DFT results

| compound | space group | system | method | remark | result |
|---|---|---|---|---|---|
| hexagonal La2O3 | P-3m1 | Si on La's site next to a vacancy of O, in its lowest form at each charge | DD-r²SCAN | not checked against measurements | relaxation volume (charge +2, Fermi level at the valence band top) -0.6 Å³; relaxation volume (charge +2, Fermi level at the conduction band bottom) 0.4 Å³ |
| initially bare Si0.5Ge0.5(100), with buckled dimers (p(2×2)), after adsorbing 13.1 Br per nm² | - | reaction 1/2 Br2(g) → Br(surface), surface unit cell of 1.23 nm² | RPBE//r²SCAN+rVV10 | r2SCAN+rVV10 missed its lab check on metals; a rebuilt layer, which a real surface needn't reach; one random arrangement of the alloy | mean reaction energy (from zero up to this coverage) -1.12 eV; mean reaction energy (from 9.8 per nm² up to this coverage) -0.90 eV |
| reaction of the OH⁻ anion with Si(OSiH3)2(OH)–OSiH3 (model compound for SiO2) that cleaves the Si–O linkage in water | - | microsolvated by 3 extra waters, 1 mol/L etchant, associative route | LC-ωPBE-D3(BJ)/SMD//B3LYP-D4 | this method missed its lab check; the change with temperature is unreliable | log10 of the Eyring rate per bond in s⁻¹ (80 °C, 1 mol/L of etchant) 1.5 |
| wurtzite AlN with Sr on 8.33% of the cation sites and Sn on 8.33% of the cation sites | - | stress-free, one quasi-random Al40Sr4Sn4N48 cell | DFT (LDA) | the same calculation in HSE06 missed its lab check | computed band gap (counting any defect levels) 1.9 eV |
| monoclinic HfO2 | P21/c | Re on Hf's site, net spin 3 μB at charge 0 and 2 μB at charge -1 | DFT-r2SCAN | such values missed their lab check | relaxation energy (charge 0, from the geometry of charge -1) 0.78 eV; Huang Rhys factor (charge 0, from the geometry of charge -1) 15; effective phonon energy (charge 0, along the 0/-1 configuration coordinate) 42 meV; relaxation energy (charge -1, from the geometry of charge 0) 0.70 eV; Huang Rhys factor (charge -1, from the geometry of charge 0) 14; effective phonon energy (charge -1, along the 0/-1 configuration coordinate) 39 meV |
| amorphous In-Zn oxide (In:Zn = 2:1) | - | O atom (bonded to 4 In; 3.16 Å from the defect) at an O vacancy holding one H (charge +1; as H on metal; the missing O was bonded to 3 In; nearest metals In at 2.0 Å, In at 2.1 Å, In at 2.8 Å, In at 3.3 Å and In at 3.7 Å) | LAK on r²SCAN geometries | such values missed their lab check; a learned potential made the glass | quadrupole coupling C_Q of ¹⁷O -1.99 MHz |
| toluene adsorbed on hydroxylated α-Al2O3(0001), with 15.3 bridging OH per nm² | - | molecular adsorbate, areal density 0.73 nm⁻² | HSE06-D3//r²SCAN+rVV10 | not checked against measurements | adsorption energy (negative if bound) -0.72 eV |
| the (221)[1-10] symmetric tilt grain boundary in rutile TiO2 | - | - | DFT-PBEsol | not checked against measurements; may depend on the cell's size | work of separation 1.19 J/m² |
| gas-phase dissociative electron attachment e⁻ + InMe(OtBu) → In(OtBu)⁻ + CH3 | - | - | PBE0-D3(BJ)//ωB97X-D3(BJ) | not checked against measurements | thermochemical threshold energy at 0 K 0.45 eV |
| Σ3 (111)[1-10] symmetric tilt grain boundary in bcc W | - | pulled along its normal at 0 K with the lateral lattice held, 30-site bicrystal 4.5 Å across at its narrowest with boundaries 14 Å apart, 520 eV cutoff, strain counted from the clean bicrystal's length | DFT-r2SCAN | - | distance between the W-W neighbours that the load stretches most (at the highest stress) 3.85 Å; radius of the largest void, to the nearest nucleus (at the highest stress) 2.6 Å; largest lateral slip between neighbouring atoms (at the highest stress) 0.0 Å |
| SiHCl3* on Si-terminated NiSi2(111) | - | - | detailed balance with unit sticking on r²SCAN+rVV10//rev-vdW-DF2 | the same calculation in rev-vdW-DF2 missed its lab check on binding energies | log10 of the desorption rate constant in s⁻¹ (200 °C) 12.2; log10 of the desorption rate constant in s⁻¹ (300 °C) 12.7; log10 of the desorption rate constant in s⁻¹ (400 °C) 13.1 |
| gaseous VO(NH2)2⁺ | - | cation of: diamidooxovanadium | ωB97M-V//ωB97X-D3(BJ) | - | ground-state spin multiplicity 1 |
| β-Si3N4(0001) (NH2: 6.0 nm⁻², NH: 6.0 nm⁻²) | - | etch step (*N)2(*NH)Si(OCH3) + HF(g) → (*N)2SiF(OCH3)···*NH2 (HF adding across the Si-N back bond (to *NH)), 1.50 nm² supercell | RPBE//r²SCAN+rVV10 | not checked against measurements | adsorption energy before reaction (negative if bound) -0.44 eV; reaction energy (from the separated reactants to the product) 0.84 eV; reaction energy (from the separated reactants to the product, at the best site found) 0.78 eV |
| wurtzite AlN | P63mc | interstitial magnesium atom, q = +2, defect density 1×10²⁰ cm⁻³, without phonon-carrier scattering, orientational average | HSE06 (partly with r²SCAN force constants) + T-matrix and Boltzmann transport | the same calculation in r2SCAN missed its lab check on dopants that give free carriers; the defect's scattering is probably a little low | reduction of the lattice thermal conductivity at 300 K 46 %; added thermal resistivity at 300 K 2.5 m K/kW |
| gaseous SnF(NH2)3⁺ | - | doublet, cation of: triamidofluorotin | ωB97X-D3(BJ) | - | largest N-Sn-N angle 126 degrees |
| F-terminated MgO(111) (initial bridging fluorine coverage 13.1 nm⁻²) with 2.2 O per nm² exchanged for 2 F each | - | removal of one surface atom as MgF2(g), surface unit cell of 0.92 nm² | r²SCAN+rVV10 | not checked against measurements; a rebuilt layer, which a real surface needn't reach; an upper bound | removal energy (at the easiest site found, with any ligands taken from the surface) 3.33 eV |
| bare Cu(111) slab | - | C atom (bonded to 2 H, O and C; one of 2 alike) of intact adsorbed ethylene glycol, surface coverage 1.14 nm⁻² | PBEsol ΔSCF on r²SCAN+rVV10 geometries | not checked against measurements | core-level C 1s binding-energy shift (relative to C bonded to 2 H, O and C in gaseous glycol, after adding the adsorbate-free surface's work function) -1.56 eV |
| H/Si(100)-(2×1) at 1 ML coverage (one H on each dimerized Si) | - | band of the C-C stretch of CH bonded to two C and Hf (2 modes per cell) at the reacting site after the step Si-H* + HfCp(NMe2)3 → Si-Hf(C5H5)(NMe2)2* + HNMe2, 1.2 nm² supercell | r²SCAN+rVV10 | the product may have lower forms | harmonic wavenumber (intensity-weighted mean) 1391 cm-1; harmonic wavenumber with D in place of H 1365 cm-1 |
| InGaZnO4 quenched into the amorphous state at 270 K ps⁻¹ | - | In atom (bonded to 5 O at 2.09 to 2.20 Å), pristine, quenched model 3 | DFT-r2SCAN | such values missed their lab check, which had only other elements; a learned potential made the glass; the sign means little, as η is near 1 | quadrupole coupling C_Q of ¹¹⁵In 207 MHz; field-gradient asymmetry η 0.96 |
| a-SiO2 with 4.1 Si-CH3 groups/nm² | - | etch step (*O)3Si(CH3) + HF(g) + NH3(g) → (*O)3SiF + CH4(g) + NH3(g) (HF replacing CH3, with NH3 as the proton's relay), Si site with initial Si-O bond lengths of 1.62, 1.64 and 1.67 Å and Si-C of 1.85 Å, cleavage of the 1.85 Å bond, 1.45 nm² surface cell | RPBE//r²SCAN+rVV10 | r2SCAN+rVV10 missed its lab check on barriers; a lower path may exist; may include the release of crowding strain; one patch of a glass that a learned potential made; one site of one small amorphous model | activation barrier (from the adsorbed state) 2.40 eV; transition-state energy (relative to the separated reactants) 1.86 eV; reverse barrier (from the adsorbed products) 3.47 eV |
| the aqueous cleavage of the Si-C bond of SiF3-CH3 (a cluster model of a low-k organosilicate) by acid hydrolysis with H3O⁺ | - | 3 further explicit waters, etchant at 1 mol/L, associative path | r²SCAN-D4/SMD//B3LYP-D4 | this method missed its lab check; probably too high, as the hydronium must stay beside the bond | Gibbs energy of the reactant complex relative to the separated reactants (25 °C) 35.9 kJ/mol; Gibbs energy of the first transition state relative to the separated reactants (Si-O forms and H transfer, 25 °C) 98.3 kJ/mol; Gibbs energy of the first intermediate relative to the separated reactants (adduct, 25 °C) 75.6 kJ/mol; Gibbs energy of the second transition state relative to the separated reactants (Si-O forms and H transfer, 25 °C) 125.1 kJ/mol; Gibbs energy of the second intermediate relative to the separated reactants (adduct, 25 °C) 99.3 kJ/mol; Gibbs energy of the third intermediate relative to the separated reactants (adduct, 25 °C) 62.8 kJ/mol |
| organosilica glass (SiCOH) with equimolar CH3 and Si (model composition Si22C22O33H66) | - | reaction Si-O + HF → Si-F + H-O of one molecule with one Si-O bond, at one 1.63 Å bond picked for a low product, with the attacked Si bonded to 3 O and 1 C, and the leaving O to 2 Si at an angle of 135° to the bond, with the molecule beside it, before it reacts | r²SCAN+rVV10 | the glass is a bond-switching model | distance from the attacked Si to the leaving O 1.66 Å; distance from the attacked Si to the molecule's F 3.22 Å; distance from the molecule's F to the transferred H 0.97 Å; distance from the leaving O to the transferred H 1.53 Å |
| a-InGaZnO (In:Ga:Zn = 3:1:2) | - | In atom (bonded to 6 O at 2.05 to 2.30 Å), pristine, quenched model 2 | LAK on r²SCAN geometries | such values missed their lab check, which had only other elements; a learned potential made the glass | quadrupole coupling C_Q of ¹¹⁵In -237 MHz |
| gas-phase dissociation Co(allyl)(CO) → Co(CO) + allyl | - | - | ωB97M-V//ωB97X-D3(BJ) | not checked against measurements; spin-contaminated | bond dissociation energy at 0 K 2.65 eV |